Computed values

Q: What does r²SCAN+rVV10 give for tetragonal (P42/nmc) ZrO2 with Ti on 12.5% of the cation sites (clamped to the polar phase's (001) plane at 0% biaxial strain, in its own lowest orientation, one quasi-random Zr28Ti4O64 cell)?
A: The mean Bader charge of O is -1.32 e.